Calculated properties

When the reaction InCp → In* + C5H5* (InCp = (cyclopentadienyl)indium) at a full inhibitor layer of aniline (bound by aniline → C6H6N* + ½ H2; 2.6 per nm²), less one molecule per cell, on Mo(110) (clean surface) (1.54 nm² periodic slab model) is calculated with r2SCAN+rVV10, the Bader charge of the reacting In atom at the transition state is 0.37 e.